| Formula | Symmetry | System | Method | Remark | Result |
|---|---|---|---|---|---|
| Ba2LuBiO6 | R-3 | Zr_Bi, sublattice concentration 1/4 | r2SCAN meta-GGA | - | total spin magnetic moment of the cell 1 μB; maximum local spin moment 0.115 μB |
| Hf2ZrRu3Ge2Si | Amm2 | - | r2SCAN+SOC | - | near-Fermi-level density of states (DOS, window half-width ≈ 0.4 eV) 0.417 states/eV per atom |
| Ca2AgTeO6 | P1 | V_O^{×} (site 2 of 6), supercell size: 30 atoms, reference: pure elements | HSE06 hybrid DFT | doubtful: it includes the strain energy of another functional's geometry | energy of formation -0.99 eV |
| RaHN | I4mm | neutral H interstitial, 24-atom cell | DFT (PBEsol) | - | total spin magnetic moment of the cell 1 μB; maximum local spin moment 0.189 μB |
| Ba2SH2 | P-3m1 | (10-11) facet, 10.2 Å thick layer | DFT (PBEsol) | - | E_vac − E_VBM 2.83 eV |
| Co4Ni8Cu | C2/m | - | r2SCAN+rVV10 | - | calculated VBM–CBM gap 0.00 eV |
| Ba2In2O5 (barium indate) | C2/m | (001) facet, 17.8 Å thick layer | r2SCAN+D3(BJ)-ATM | - | E_vac − E_VBM 4.93 eV |
| EuGa | C2/m | - | DFT (PBEsol) | without LO-TO splitting | ω_max(Γ) 160 cm-1 |
| NiAl3 | Pmmm | Zn substituting for Ni, 1 in 8 | DFT (PBEsol) | - | near-Fermi-level density of states (DOS, window half-width ≈ 0.4 eV) 0.387 states/eV per atom |
| Y2Pt4Al3Ge | P-4m2 | - | vdW-DF-cx | - | near-Fermi-level density of states (DOS, window half-width ≈ 0.4 eV) 0.462 states/eV per atom |
| BaAg2InSe4 | I-42m | (100) surface, 10.8 Å film | DFT (PBEsol) | - | γ_surf 0.39 J/m2 |
| LaGaSe2 | Pm | Te_Se (next to 1 Ga), 8.33% Te doping | HSE06 hybrid DFT | - | lattice parameter a 4.238 Å; unit-cell parameter b 4.292 Å; c-axis lattice parameter 5.904 Å; mean shortest interatomic distance from the doping site 2.633 Å; volumetric strain based on volume per atom 1.899 % |
| Zn3HgS3Se | Amm2 | - | r2SCAN meta-GGA | - | average electron effective mass 0.14 mₑ |
| rock-salt ZrN | Fm-3m | In substituting for Zr, 1 in 16 | HSE06 hybrid DFT | - | substitution energy E_sub 5.27 eV |
| Ca2Pd3Sb4 | I4/mmm | V_Sb^{×} (next to 2 Pd), simulation box of 36 atoms | rev-vdW-DF2 | - | near-Fermi-level density of states (DOS, window half-width ≈ 0.4 eV) 0.435 states/eV per atom |
| MgPt6Pd | Fm-3m | Li substituting for Mg, 1 in 4 | PBEsol+DMFT | - | max. long-lived d moment (PM state) 0.053 μB; max. instantaneous d moment 0.788 μB |
| Ta4Nb3 | P6/mmm | - | DFT (PBEsol) | - | volume 18.0 Å3/atom |
| ordered Cd0.5Zn0.5S | Pmn21 | (100) facet, 5.9 Å thick layer | r2SCAN+D3(BJ)+SOC | doubtful: it includes the strain energy of another functional's geometry | γ_surf 0.59 J/m2 |
| CrMnSb2O8 | Cmmm | (010) facet, 9.9 Å thick layer | PBEsol+DMFT | not the ground state | calculated VBM–CBM gap 1.32 eV |
| LaRhP | I41md | (110) surface, 7.2 Å film | DFT (PBEsol) | - | workfunction 3.53 eV |
| NbAuAl | P-6m2 | (11-20) surface, 8.7 Å film | HSE12s | doubtful: the smearing may have much effect on the result | workfunction 4.71 eV |
| Ta3NbV | C2/m | - | DFT-LDA | doubtful: it includes the strain energy of another functional's geometry | formation energy 0.06 eV/atom |
| Ag2In3 | C2/m | (110) facet, 9.0 Å thick layer | TM | doubtful: it includes the strain energy of another functional's geometry | γ_surf 0.75 J/m2 |
| Ir2Rh3 | P21/m | (010) surface, 7.6 Å film | HISS+SOC | - | workfunction 5.43 eV |